HSE06-D3(BJ)//r2SCAN+rVV10 gives the reaction O-H* + InMe3 → O-InMe2* + CH4 (first ligand exchange) on hydroxylated m-ZrO2(-111) surface bearing 2.3 terminal and 2.3 bridging OH plus 2.3 H2O per nm² (cell cross-section 1.33 nm² parallel to the surface) (remark: r2SCAN+rVV10 missed its lab check on barriers) an energy of the transition state above the separated reactants of -0.47 eV and a barrier for the back reaction of the adsorbed products of 2.00 eV.
PBEsol ΔSCF on r2SCAN geometries predicts that Mg on Ga's site next to Si on Ga's site in beta-Ga2O3 (C2/m) (charge 0, on the Ga site with 6 O at 1.94 to 2.07 Å and the Ga site with 4 O at 1.84 to 1.87 Å, atom: Mg with 6 O at 2.00 to 2.12 Å, part of the defect) (remark: such values missed their lab check, which had only other elements; the frozen core may make Mg's shifts 10 to 20% too large) has a Mg 2p binding energy minus that of magnesium substituting for gallium in charge state -1 of 0.52 eV.
ωB97M-V/SMD//B3LYP-D4 gives H3O⁺-assisted hydrolysis of In(OH)2(H2O)–AsH2 (a cluster mimicking InAs) at the In–As bond in water (6 additional explicit water molecules, 1 M etchant, hydrolysis) (remark: this method missed its lab check; the vibrations don't confirm a saddle; includes the metal's uptake of water; the metal may hold too few waters) a G(TS2) − G(separated reactants) for the In–As bond-breaking step at 25 °C of 1.7 kJ/mol.
r²SCAN gives hexagonal HfB2 (hafnium diboride) (#191) (AlB2 prototype, [0001] tensile loading, all other stresses zero) a separation of the hafnium–boron neighbours most extended by the load at 27.5% applied tensile strain of 2.833 Å, a separation of the hafnium–boron neighbours most extended by the load at 30% applied tensile strain of 2.865 Å, a separation of the hafnium–boron neighbours most extended by the load at 32.5% applied tensile strain of 2.898 Å, a separation of the hafnium–boron neighbours most extended by the load at 35% applied tensile strain of 2.932 Å, a separation of the hafnium–boron neighbours most extended by the load at 37.5% applied tensile strain of 2.966 Å and a separation of the hafnium–boron neighbours most extended by the load at 40% applied tensile strain of 3.000 Å.
r2SCAN+rVV10 gives polar orthorhombic (Pca21) ZrO2 with La on 3.12% of the cation sites and Cl on 1.56% of the anion sites (stress-free, one quasi-random Zr31LaO63Cl cell) an average bond length of O of 2.150 Å.
LC-ωPBE-D3(BJ)/SMD//B3LYP-D4 gives the Si–O bond-breaking reaction of the SiO2 model cluster Si(OSiH3)2(OH)-OH with HO2⁻ (O–O bond retained) in water (3 extra explicit H2O, [etchant] = 1 M, associative pathway) (remark: this method missed its lab check; the change with temperature is unreliable) a decadic logarithm of the Eyring–Polanyi rate per bond in s⁻¹ at 80 °C with etchant at 1 mol dm⁻³ of 2.6.
B3LYP-D4/C-PCM predicts that the third TS in the aqueous-phase acid hydrolysis of the Si-N bond of SiF3-NHSi(CH3)3 (a cluster model of SiCN) with H3O⁺ (3 further explicit waters, etchant at 1 mol/L, associative path; at this point: H transfer) has a Si–N(leaving group) distance of 1.836 Å and a modulus of the imaginary frequency ω_i of 247 cm⁻¹.
rev-vdW-DF2 on r2SCAN+rVV10 geometries gives the reaction S-S + HCl → S-Cl + H-S of one molecule with one S-S bond in GeS2 (amorphous) (one bond chosen as typical (2.06 Å), attacked S coordinated by 1 S and 1 Ge, leaving S by 1 S and 1 Ge, angle to the bond 95°) (remark: not checked against measurements; a learned potential made the glass) an energy of the pre-reaction complex relative to the gas-phase molecule and the bare glass of -0.13 eV.
r²SCAN gives a Hf atom (bonded to 6 O at 2.01 to 2.78 Å, 1 F at 2.14 Å and 1 N at 2.73 Å; bonded to the added F; 2.8 Å into the amorphous HfO2 from the electrode's outer plane) at F on O's site (2.0 Å into the amorphous HfO2 from the electrode's outer plane) in a stack of TiN(001)/amorphous HfO2/TiN(001) (remark: one small model of the interface; the stack has a lower, rebuilt form) a Bader charge on Hf in the ground state of 2.72 e and a number of electrons gained by the core-ionized atom in bands within ~1 eV of E_F of 0.55.
r2SCAN+rVV10 gives layer-ordered lanthanum-substituted HfO2 in the polar oIII phase (Pca2_1, 12.5 cat.% dopant filling consecutive cation planes in turn normal to a, compensated by V_O on 3.12% of the O sublattice) (Pbcm-mediated uniform switching, O displaced through the metal planes, Hf28La4O62 supercell, no external stress) (remark: this method missed its lab check; includes an atom's hop to another site; real films switch at far lower fields) an intrinsic coercive field from max. dE/dP along the path, forward switching of 19.0 MV/cm and an intrinsic coercive field from the maximum slope of the switching path, backward of 19.1 MV/cm.
transition-state theory on rev-vdW-DF2//r2SCAN+rVV10 gives the reaction NH2(g) + H* → NH3(g) (abstraction by a radical) at a surface C atom on diamond(110):H (cell cross-section 1.07 nm² parallel to the surface) (remark: r2SCAN+rVV10 missed its lab check on barriers) a log10 of the reaction rate per free site in s⁻¹ from the gas at 1 Torr and 700 °C of 4.8, a log10 of the reaction rate per free site in s⁻¹ from the gas at 1 Torr and 900 °C of 4.7 and a log10 of the reaction rate per free site in s⁻¹ from the gas at 1 Torr and 1100 °C of 4.7.
HSE06 ΔSCF on r2SCAN geometries gives a Re_{Ga} center in zinc-blende gallium phosphide (charge 0, atom: P with 1 Re at 2.29 Å and 3 Ga at 2.38 to 2.39 Å, 2.3 Å from the defect) (remark: such values missed their lab check, which had only other elements; one k-point can split like atoms by about 0.3 eV) a change in phosphorus 2p binding energy from its perfect-crystal value of 0.07 eV.
r2SCAN + T-matrix and Boltzmann transport predicts that a Ta_{In} center in rhombohedral ZnInGaO4 (indium gallium zinc oxide) (#160) (ordered approximant, net defect charge +2 e, 1×10²⁶ defects/m³, e-ph scattering omitted) (remark: this method missed its lab check on dopants that give free carriers; the defect's scattering is probably a little low; the real, disordered material conducts heat much less well) has a c-axis lattice thermal conductivity κ_L at 300 K of 14.9 W/mK.
B3LYP-D4/C-PCM with 12 explicit outer waters gives aqueous [Ru(C2H8N2)3]³⁺ (octahedral, doublet, ligand bound by 6 amine N; ligand, in any protonation state: ethylenediamine) a d_av(Ru–N_amine) of 2.119 Å, a total number of HBs donated to the outer solvating waters of 7 and a n_HB accepted from outer-shell waters of 0.00.
ωB97M-V/SMD//B3LYP-D4 with 12 explicit outer waters gives the reaction of [Co(H2O)6]³⁺ with C3H3N2⁻ in water to give [Co(C3H4N2)(OH)(H2O)4]²⁺ and H2O (ligand, in any protonation state: imidazole) (remark: this method missed its lab check; the method's mean absolute error on like measurements is 2.5 log units) a log10 of the complex formation constant at 25 °C of 22.4 and a standard-state reaction Gibbs free energy (25 °C) of -128.1 kJ/mol.
GGA-PBEsol gives diffusion of the interstitial F along the Σ5 (210)[001] symmetric tilt grain boundary in fluorite NiSi2 (remark: not checked against measurements; some host atoms leave their sites in the lowest form) a migration barrier along [001] of 1.05 eV, a migration barrier along [1-20] of 1.05 eV, a minimum migration barrier over directions, relative to the bulk value of -0.10 eV and a migration barrier in the easiest direction minus the bulk's, plus the segregation energy of -1.80 eV.